DFT results

| Crystal | Space group | Theory | Remark | Result |
|---|---|---|---|---|
| SrPd | P6₃/mmc, #194 | r²SCAN | - | heat of formation -0.59 eV/atom |
| Y₃Fe₄CmO₁₂ | Pm, #6 | HSE06 | - | theoretical band gap 3.64 eV |
| Ba2SrZn2Ga2 | R-3m | r2SCAN+rVV10 | - | net magnetic moment μ 0.04 μ_B/atom |
| Mg6Ni2Sn | Immm | r²SCAN | - | ρλ along the worst axis 20.6 ×10⁻¹⁶ Ω m² |
| HgGeI₄ | C2/m, #12 | r²SCAN | - | non-SOC r2SCAN band gap 1.10 eV |
| La₂Ni₄AgP₃ | P-4m2, #115 | r²SCAN | metallic, and in good metals electrons carry most of the heat | B/G ratio 3.21; longitudinal sound velocity 5.11 km/s; v_t 2.40 km/s; Debye sound velocity v_D 2.70 km/s; T_Debye 319 K; minimal lattice thermal conductivity (k_min) 0.87 W m-1 K-1 |
| YbFeTeO₆ | P-31c, #163 | r2SCAN+U | - | cell volume per atom 12.2 A^3/atom |
| BaCa₂SbAs | P4mm, #99 | r2SCAN+rVV10 | - | Ca quadrupolar coupling magnitude 4.32 MHz; frequency of the uppermost Ca NQR line 0.920 MHz; electric field gradient V_zz at Sb -0.103 ×10²¹ V/m²; EFG asymmetry (Sb) 0.00; Sb quadrupolar coupling magnitude 1.35 MHz; frequency of the uppermost Sb NQR line 0.405 MHz |
| MnAu₂Cl₈ | C2/c, #15 | r2SCAN+U+rVV10 | - | Weiss temperature -2.1 K |
| SrRh₂Ga | R-3m, #166 | r²SCAN | - | 4d orbital population per Rh atom (occupied states) 8.6; occupied Rh 4d band center relative to the Fermi level -1.95 eV; 4s orbital population per Ga atom (occupied states) 1.2; occupied Ga 4s band center relative to the Fermi level -6.75 eV; 4p orbital population per Ga atom (occupied states) 2.1; occupied Ga 4p band center relative to the Fermi level -2.98 eV |
| terbium vanadate | I4₁/amd, #141 | r²SCAN | - | density-of-states mass of conduction electrons 1.2 m0; effective density of states in the conduction band at 300 K 3.2e+19 per cm³; splitting between the lowest and second-lowest conduction bands 0.63 eV; hole effective mass 4.3 m0; hole DOS effective mass 6.4 m0; effective density of states in the valence band at 300 K 4.1e+20 per cm³ |
| MgMo2O2(PO4)2 | P1 | r2SCAN+U | - | average Bader charge of Mg 1.76 e; average Bader charge of Mo 2.43 e; average Bader charge of P 3.88 e; average Bader charge of O -1.44 e |